SrPd9Sb2P3 (P-62m) by DFT (r2SCAN) → ω_max(Γ) without LO-TO splitting 286 cm⁻¹, min. optical phonon freq. 26 cm⁻¹, frequency ω for in-phase motion of strontium and its periodic copies 119 cm⁻¹
KInF3 (P-1) by DFT (r2SCAN) → ω_max(Γ) without LO-TO splitting 506 cm⁻¹, scattering efficiency S of the strongest band at Raman shifts from 120 to 400 cm⁻¹ 51.9 10⁻⁹ per cm and steradian, total Raman dS/dΩ (non-LO modes, 120–400 cm⁻¹) 201.8 10⁻⁹ per cm and steradian, area of the dominant Raman band in the 120–400 cm⁻¹ window normalised to the whole-spectrum area 16 %
SrPoF4 (I4/mcm) by DFT (r2SCAN) → ω_max(Γ) without LO-TO splitting 442 cm⁻¹
ZnTeO₃ (P2₁/c, No. 14) by DFT (r2SCAN) → ω_max(Γ) without LO-TO splitting 795 cm⁻¹, Raman shift of the strongest line from 700 to 1400 cm⁻¹ 784 cm⁻¹, scattering efficiency S of the strongest band at Raman shifts from 700 to 1400 cm⁻¹ 524.5 10⁻⁹ per cm and steradian, total Raman dS/dΩ (non-LO modes, 700–1400 cm⁻¹) 555.1 10⁻⁹ per cm and steradian, area of the dominant Raman band in the 700–1400 cm⁻¹ window normalised to the whole-spectrum area 28 %
Sr₂Hf(CN₂)₄ (C2/m, No. 12) by DFT (r2SCAN) → ω_max(Γ) without LO-TO splitting 2133 cm⁻¹, frequency of the strongest IR mode between 1800 and 2500 cm⁻¹ 2106 cm⁻¹, IR intensity ratio I_max(1800–2500 cm⁻¹)/I_total(full spectrum) 34 %, IR intensity of the strongest mode between 1800 and 2500 cm⁻¹ 8569 km/mol per formula unit, total IR intensity per unit volume between 1800 and 2500 cm⁻¹ 79.08 km/mol per Å³
Li-Sr-Ir compound Li₆SrIr (R-3m, No. 166) by DFT (r2SCAN) → ω_max(Γ) without LO-TO splitting 441 cm⁻¹, min. optical phonon freq. 46 cm⁻¹, frequency ω for in-phase motion of strontium and its periodic copies 55 cm⁻¹
ScV₂B₄C (R-3m, No. 166) by DFT (r2SCAN) → ω_max(Γ) without LO-TO splitting 857 cm⁻¹, min. optical phonon freq. 210 cm⁻¹, rms vibrational wavenumber 510 cm⁻¹
YBiO₂Br₂ (P4mm, No. 99) by DFT (r2SCAN) → ω_max(Γ) without LO-TO splitting 505 cm⁻¹, Raman shift of the most intense peak 113 cm⁻¹, scattering efficiency S of the strongest band at Raman shifts above 50 cm⁻¹ 415.2 10⁻⁹ per cm and steradian, total Raman dS/dΩ (non-LO modes with ω > 50 cm⁻¹) 1091.2 10⁻⁹ per cm and steradian, area fraction of the most intense Raman band among all bands above 50 cm⁻¹ (excluding longitudinal modes) 38 %
potassium lead oxide (K₂Pb₂O₃) (I2₁3, No. 199) by DFT (r2SCAN) → ω_max(Γ) without LO-TO splitting 570 cm⁻¹, strongest IR peak wavenumber 434 cm⁻¹, IR intensity ratio I_max/ΣI 56 %, integrated molar absorption coefficient of the strongest IR line 2858 km/mol per formula unit, summed intensity of all IR-active modes per unit volume 33.99 km/mol per Å³
cesium magnesium fluoride (Cs₃Mg₂F₇) (I4/mmm, No. 139) by DFT (r2SCAN) → ω_max(Γ) without LO-TO splitting 485 cm⁻¹, Raman shift of the most intense peak 79 cm⁻¹, scattering efficiency S of the strongest band at Raman shifts above 50 cm⁻¹ 5.1 10⁻⁹ per cm and steradian, total Raman dS/dΩ (non-LO modes with ω > 50 cm⁻¹) 6.6 10⁻⁹ per cm and steradian, integrated intensity of the strongest Raman mode normalized to the total spectral area 77 %
strontium beryllium phosphide (SrBe₃P₃) (Pm-3n, No. 223) by DFT (r2SCAN) → ω_max(Γ) without LO-TO splitting 617 cm⁻¹, min. optical phonon freq. 59 cm⁻¹, frequency ω for in-phase motion of strontium and its periodic copies 64 cm⁻¹
strontium gallium tantalum oxide (Sr₂GaTaO₆) (I4/m, No. 87) by DFT (r2SCAN) → ω_max(Γ) without LO-TO splitting 854 cm⁻¹, strongest IR peak wavenumber 241 cm⁻¹, IR intensity ratio I_max/ΣI 32 %, integrated molar absorption coefficient of the strongest IR line 3290 km/mol per formula unit, summed intensity of all IR-active modes per unit volume 84.07 km/mol per Å³
lanthanum magnesium silicide (LaMg₂Si₂) (I4/mmm, No. 139) by DFT (r2SCAN) → ω_max(Γ) without LO-TO splitting 366 cm⁻¹, min. optical phonon freq. 133 cm⁻¹, frequency ω for in-phase motion of lanthanum and its periodic copies 94 cm⁻¹
La(HCO₂)₃ (R3m, No. 160) by r2SCAN+rVV10 → ω_max(Γ) without LO-TO splitting 3010 cm⁻¹, Raman shift of the strongest line from 700 to 1400 cm⁻¹ 1383 cm⁻¹, scattering efficiency S of the strongest band at Raman shifts from 700 to 1400 cm⁻¹ 41.0 10⁻⁹ per cm and steradian, total Raman dS/dΩ (non-LO modes, 700–1400 cm⁻¹) 71.5 10⁻⁹ per cm and steradian, area of the dominant Raman band in the 700–1400 cm⁻¹ window normalised to the whole-spectrum area 10 %
RbK(IO3)2 (R3) by DFT (r2SCAN) → ω_max(Γ) without LO-TO splitting 798 cm⁻¹, Raman shift of the strongest line from 700 to 1400 cm⁻¹ 777 cm⁻¹, scattering efficiency S of the strongest band at Raman shifts from 700 to 1400 cm⁻¹ 425.0 10⁻⁹ per cm and steradian, total Raman dS/dΩ (non-LO modes, 700–1400 cm⁻¹) 551.6 10⁻⁹ per cm and steradian, area of the dominant Raman band in the 700–1400 cm⁻¹ window normalised to the whole-spectrum area 35 %
hafnium palladium hydride (Hf₂PdH₂) (I4/mmm, No. 139) by DFT (r2SCAN) → ω_max(Γ) without LO-TO splitting 1209 cm⁻¹, min. optical phonon freq. 99 cm⁻¹, frequency ω for in-phase motion of hydrogen and its periodic copies 1150 cm⁻¹